First-principles data

With r²SCAN, we obtain for tetragonal BaAg<sub>2</sub>Sn<sub>2</sub>(102) surface (I4/mmm) a work function of 3.45 eV.

Calculations on the (100) surface of monoclinic In4CaSrSb2As2 (#11) with r2SCAN+rVV10 yield a work function of 3.71 eV.

Calculations on tetragonal Y<sub>3</sub>AlSi<sub>5</sub>(110) surface (I4<sub>1</sub>md) with GGA-PBEsol yield a work function of 3.96 eV.

With r²SCAN, we obtain for rhombohedral LiMn<sub>3</sub>Ge<sub>2</sub>Te<sub>6</sub>(01-18) surface (R-3m) a work function of 4.90 eV.

Calculations on orthorhombic HoScGa(001) surface (Pnma) with r²SCAN yield a work function of 3.44 eV.

Calculations on the (105) surface of CaRh2Si2 (I4/mmm) with GGA-PBEsol yield a work function of 3.47 eV.

Calculations on the (010) surface of Cu6Zn6Al (Fmm2) with r²SCAN yield a work function of 4.72 eV.

With r2SCAN+rVV10, we obtain for orthorhombic Sr<sub>14</sub>Ge<sub>11</sub>N<sub>6</sub>(001) surface (Pmmn) a work function of 2.04 eV.

With r²SCAN, we obtain for the (001) surface of Pd5InAs (P4/mmm) a work function of 5.17 eV.

With r²SCAN, we obtain for trigonal Sr<sub>2</sub>CaTi<sub>3</sub>Pd<sub>6</sub>Sb<sub>6</sub>(01-16) surface (P-3m1) a work function of 4.21 eV.

With r²SCAN, we obtain for the (111) surface of TaZn2Ga (P4/mmm) a work function of 4.71 eV.

With r²SCAN, we obtain for rhombohedral TiTaReOs(11-20) surface (R-3m) a work function of 4.80 eV.

With r²SCAN, we obtain for tetragonal MoTc<sub>4</sub>Si<sub>3</sub>(101) surface (I4/mcm) a work function of 4.76 eV.

Calculations on tetragonal W<sub>2</sub>IrAl<sub>2</sub>(001) surface (I4/mmm) with r²SCAN yield a work function of 4.34 eV.

Calculations on the (110) surface of FeNiPtCu (Pmmm) with r²SCAN yield a work function of 4.62 eV.

With r²SCAN, we obtain for orthorhombic Y<sub>2</sub>RuB<sub>6</sub>(041) surface (Pbam) a work function of 3.75 eV.

With r²SCAN, we obtain for rhombohedral Hf<sub>2</sub>Zr<sub>2</sub>CN<sub>3</sub>(01-15) surface (R-3m) a work function of 3.01 eV.

Calculations on cubic Ba<sub>4</sub>CdSb<sub>3</sub>O<sub>12</sub>(210) surface (Im-3m) with GGA-PBEsol yield a work function of 3.42 eV.

Calculations on cubic Fe<sub>2</sub>HfGe(110) surface (Fm-3m) (no spin) with r2SCAN+rVV10 yield a work function of 4.30 eV.

With GGA-PBEsol, we obtain for tetragonal Tc<sub>4</sub>GeSi(102) surface (P4/mmm) a work function of 4.78 eV.

Calculations on orthorhombic Y<sub>3</sub>InTe<sub>2</sub>(103) surface (Immm) with r2SCAN+rVV10 yield a work function of 3.56 eV.

With r²SCAN, we obtain for the (103) surface of Mn2NiBe (P4/nmm) a work function of 3.94 eV.

Calculations on orthorhombic V<sub>3</sub>CAs(130) surface (Cmcm) with r²SCAN yield a work function of 4.29 eV.

With r²SCAN, we obtain for tetragonal CaNiC(102) surface (P4<sub>2</sub>/mmc) a work function of 3.32 eV.

Calculations on monoclinic TiSeI(100) surface (P2<sub>1</sub>/c) with r2SCAN+rVV10 yield a work function of 4.62 eV.

With r2SCAN+rVV10, we obtain for hexagonal BaAu<sub>2</sub>(10-11) surface (P6/mmm) a work function of 2.87 eV.

With r²SCAN, we obtain for orthorhombic CaPt<sub>3</sub>O<sub>6</sub>(001) surface (Immm) a work function of 5.47 eV.

Calculations on the (112) surface of Mo3Si4 (I4/mmm) with r²SCAN yield a work function of 4.15 eV.

Calculations on the (108) surface of Os4AlSi3 (P4/mmm) with GGA-PBEsol yield a work function of 5.13 eV.

Calculations on orthorhombic Fe<sub>2</sub>Pd(110) surface (Immm) with r²SCAN yield a work function of 4.54 eV.

With r²SCAN, we obtain for orthorhombic Y<sub>5</sub>Ge<sub>6</sub>(111) surface (Cmmm) a work function of 3.76 eV.

With GGA-PBEsol, we obtain for tetragonal Lu<sub>2</sub>BC<sub>2</sub>(211) surface (I4/mmm) a work function of 2.81 eV.